Simulation summary

Ruddlesden–Popper (RP) compound Sr$_4$Hf$_3$O$_{10}$, P21/c phase under -2% (001) epitaxial strain, Ruddlesden-Popper aristotype axes chosen so that a ≤ b / PBEsol on r2SCAN+rVV10 geometries (remark: not checked against measurements; the Ruddlesden-Popper cell can't hold tilts that may lower it) / a-axis Born effective charge averaged over the O atoms: -2.66 e / average Z*$_{bb}$(O): -2.66 e / average dynamical effective charge of oxygen in the c direction: -2.69 e
Ruddlesden-Popper Sr5Ti4O13 with 1 La for Sr and 1 Al for Ti in 2 formula units, lowest arrangement found, stress-free, space group C2, the ideal Ruddlesden-Popper cell's axes a ≤ b / PBEsol on r2SCAN+rVV10 geometries (remark: not checked against measurements) / a-axis Born effective charge averaged over the O atoms: -3.03 e / average Z*$_{bb}$(O): -3.00 e / average dynamical effective charge of oxygen in the c direction: -2.86 e
Pb-doped anatase TiO$_2$ with 1 Pb on the Ti sublattice and 2 H at interstitial sites per 16 f.u., space group C2, fully optimized lattice, most stable atomic arrangement found, axes referred to ideal anatase with a ≤ b / PBEsol on r2SCAN+rVV10 geometries (remark: not checked against measurements) / a-axis Born effective charge averaged over the O atoms: -3.07 e / average Z*$_{bb}$(O): -3.07 e / average dynamical effective charge of oxygen in the c direction: -2.74 e / a-axis Born effective charge averaged over the H atoms: 0.54 e / average Z*$_{bb}$(H): 0.54 e / average dynamical effective charge of hydrogen in the c direction: 0.37 e